C14H21NO3 (P21); hybrid DFT (HSE06); theoretical band gap E_g 4.59 eV
SnMg2Tl3F9 (#164); DFT (r2SCAN); splitting of the top two valence bands 1.05 eV
ZnNaCsH4 (#11); DFT (r2SCAN); splitting of the top two valence bands 0.10 eV
Na2SnC4O8 (#15); DFT (r2SCAN); E_f -1.46 eV atom⁻¹